Simulation summary

amorphous multicomponent oxide with In, Ga and Zn cations in a mole ratio of 3:2:1, O atom (bonded to 2 In, 1 Ga and 1 Zn at 1.89 to 2.21 Å), pristine, quenched model 7 / r2SCAN (remark: such values missed their lab check; a learned potential made the glass) / nuclear quadrupole coupling constant C_Q of ¹⁷O: -1.97 MHz / electric-field-gradient (EFG) asymmetry η: 0.64
a-GaZnO (Ga:Zn = 1:5), O atom (bonded to 1 Ga and 3 Zn; 2.89 Å from the defect) at interstitial H (charge -1; as H on metal; nearest metals Zn at 1.6 Å, Zn at 1.6 Å, Zn at 2.8 Å, Zn at 2.9 Å and Zn at 3.2 Å) / r2SCAN (remark: such values missed their lab check; a learned potential made the glass; usually not the lowest form at this charge; includes a lasting rearrangement of the glass) / nuclear quadrupole coupling constant C_Q of ¹⁷O: -2.57 MHz / electric-field-gradient (EFG) asymmetry η: 0.67
a-InGaO (In:Ga = 1:2), O atom (bonded to 1 In and 3 Ga; 2.41 Å from the defect) at interstitial H (charge -1; as H on metal; nearest metals Ga at 1.7 Å, In at 1.9 Å, Ga at 3.1 Å, Ga at 3.2 Å and In at 3.2 Å) / LAK on r2SCAN geometries (remark: such values missed their lab check; a learned potential made the glass; usually not the lowest form at this charge; includes a lasting rearrangement of the glass; the sign means little, as η is near 1) / nuclear quadrupole coupling constant C_Q of ¹⁷O: 3.19 MHz
amorphous multicomponent oxide with In, Ga and Zn cations in a mole ratio of 1:2:1, O atom (bonded to 3 In; 1.58 Å from the defect) at interstitial H (charge +1; as a hydroxyl; nearest metals Ga at 2.3 Å, Ga at 2.6 Å, In at 2.7 Å, Ga at 2.8 Å and In at 3.0 Å) / LAK on r2SCAN geometries (remark: such values missed their lab check; a learned potential made the glass; the sign means little, as η is near 1) / nuclear quadrupole coupling constant C_Q of ¹⁷O: -2.25 MHz
amorphous In-Zn oxide (In:Zn = 2:1), O atom (bonded to 4 In; 3.99 Å from the defect) at an O vacancy (charge +2; the missing O was bonded to 3 In and 1 Zn; nearest metals In at 2.3 Å, In at 2.5 Å, In at 2.6 Å, In at 2.8 Å and Zn at 2.9 Å) / LAK on r2SCAN geometries (remark: such values missed their lab check; a learned potential made the glass; includes a lasting rearrangement of the glass) / nuclear quadrupole coupling constant C_Q of ¹⁷O: -3.01 MHz
a-GaZnO (Ga:Zn = 2:1), O atom (bonded to 1 Ga and 3 Zn at 1.92 to 2.16 Å), pristine, quenched model 4 / HSE06 on r2SCAN geometries (remark: such values missed their lab check; a learned potential made the glass; the sign means little, as η is near 1) / nuclear quadrupole coupling constant C_Q of ¹⁷O: 1.56 MHz
amorphous multicomponent oxide with In, Ga and Zn cations in a mole ratio of 1:4:1, O atom (bonded to 1 In, 2 Ga and 1 Zn; 2.80 Å from the defect) at an O vacancy holding one H (charge -1; as H on metal; the missing O was bonded to 2 Ga and 1 Zn; nearest metals Ga at 1.3 Å, Ga at 1.7 Å, Zn at 2.1 Å, Ga at 3.0 Å and Ga at 3.5 Å) / LAK on r2SCAN geometries (remark: such values missed their lab check; a learned potential made the glass; metals trap two of the electrons, and in HSE06 such forms are almost never as stable as charge +1) / nuclear quadrupole coupling constant C_Q of ¹⁷O: -4.23 MHz
a-InGaO (In:Ga = 2:1), O atom (bonded to 2 In and 1 Ga; 2.94 Å from the defect) at an O vacancy (charge +2; the missing O was bonded to 2 In and 1 Ga; nearest metals Ga at 2.0 Å, In at 2.0 Å, In at 2.5 Å, In at 3.4 Å and In at 3.4 Å) / HSE06 on r2SCAN geometries (remark: such values missed their lab check; a learned potential made the glass) / nuclear quadrupole coupling constant C_Q of ¹⁷O: 5.23 MHz
amorphous multicomponent oxide with In, Ga and Zn cations in a mole ratio of 1:3:6, O atom (bonded to 1 In, 1 Ga and 1 Zn; 3.46 Å from the defect) at interstitial H (charge -1; as a hydroxyl; nearest metals Zn at 2.3 Å, Zn at 2.3 Å, Zn at 2.6 Å, Zn at 2.7 Å and In at 2.8 Å) / HSE06 on r2SCAN geometries (remark: such values missed their lab check; a learned potential made the glass; metals trap two of the electrons, and in HSE06 such forms are almost never as stable as charge +1) / nuclear quadrupole coupling constant C_Q of ¹⁷O: 4.88 MHz
a-InZnO (In:Zn = 1:1), O atom (bonded to 2 In and 1 Zn at 1.98 to 2.11 Å), pristine, quenched model 7 / HSE06 on r2SCAN geometries (remark: such values missed their lab check; a learned potential made the glass) / nuclear quadrupole coupling constant C_Q of ¹⁷O: 5.58 MHz
a-GaZnO (Ga:Zn = 5:1), O atom (neighbours Ga at 1.78 Å (which has 4 O), Zn at 1.95 Å (5 O), Zn at 1.97 Å (4 O); 3.54 Å from the defect) at an O vacancy (charge 0; the missing O was bonded to 3 Ga and 1 Zn; nearest metals Ga at 1.6 Å, Ga at 1.8 Å, Ga at 2.1 Å, Zn at 2.7 Å and Ga at 3.5 Å) / HSE06 on r2SCAN geometries (remark: such values missed their lab check; a learned potential made the glass) / nuclear quadrupole coupling constant C_Q of ¹⁷O: -5.06 MHz / electric-field-gradient (EFG) asymmetry η: 0.87
a-InGaO (In:Ga = 1:5), O atom (bonded to 3 Ga; 3.88 Å from the defect) at an O vacancy holding one H (charge +1; as H on metal; the missing O was bonded to 4 Ga; nearest metals Ga at 1.9 Å, Ga at 2.2 Å, Ga at 2.3 Å, Ga at 2.5 Å and Ga at 3.3 Å) / LAK on r2SCAN geometries (remark: such values missed their lab check; a learned potential made the glass) / nuclear quadrupole coupling constant C_Q of ¹⁷O: 5.09 MHz